DFT results

When a (100)-oriented surface of tetragonal LiAg3 (No. 139) (4.0 Å film) is calculated with WC, the WF is 4.08 eV.
When a (10-10)-oriented surface of trigonal CrMnTe2 (No. 164) (14.2 Å film) is calculated with DFT-PBEsol, the WF is 4.59 eV.